First-principles data

* LiZr2Ni2 (P4/mbm): r2SCAN magnetic moment per atom 0.00 μ_B/atom
* Ti2Fe4Zn (P6/mmm): r2SCAN magnetic moment per atom 0.91 μ_B/atom
* Li2BaEuSb2 (P-3m1): r2SCAN magnetic moment per atom 1.17 μ_B/atom
* Cs3RbAu4 (P-3m1): HSEsol magnetic moment per atom 0.00 μ_B/atom